First-principles data

HSE06 on r2SCAN geometries predicts that an O atom (bonded to 5 Zn; to 4 Zn without the defect; 2.77 Å from the defect) at interstitial H (charge -1; as H on metal; nearest metals Zn at 1.6 Å, Zn at 2.0 Å, Zn at 2.5 Å, Zn at 2.7 Å and Zn at 3.1 Å) in amorphous 1:1:4 indium-gallium-zinc oxide (remark: such values missed their lab check; a learned potential made the glass; usually not the lowest form at this charge) has a quadrupole coupling C_Q of ¹⁷O of 3.62 MHz.